Formula & Space group & Case & Method & Remark & Result \\
\hline
MgCdZn2O4 & Amm2 & - & DFT-LDA & - & formation energy -1.89 eV/atom \\
InGa$_2$Sb$_3$ & I$\bar{4}$m2 & neutral Sb vacancy (next to 4 Ga), 30-atom cell, from the pure elements & MACE-MPA-0 (machine-learned potential) & doubtful & formation energy 2.53 eV \\